r2SCAN+rVV10 predicts that monosilane (space group I$\bar{4}$3m, no. 217) ((111) in-plane biaxial strain of -1.6%) has a calculated energy gap of 7.09 eV. hybrid DFT (HSE06) predicts that MnFe$_3$Ni$_8$ (space group Fmmm, no. 69) (+3% shear deformation between [001] and [010]) has a calculated energy gap of 0.00 eV.